formula, space group, system, theory, remark, calculated band gap [eV], observed
magnesium methanide, Fm-3m, -, vdW-DF-cx, -, 0.7, -
Li6SbAs, P4/nmm, 2/2 superlattice, HSE, -, 1.4, -
Na2NiO2, R-3m, in the Ag2NiO2 lattice, HSE, doubtful: it relaxed to a cell whose proportions differ from the given one's by over 8%, 0.0, -
hafnon (hafnium(IV) silicate), -, strained +1.5% in shear between [110] and [001], r²SCAN, -, 6.0, unstrained HfSiO4 (amorphous): band gap 6.0 eV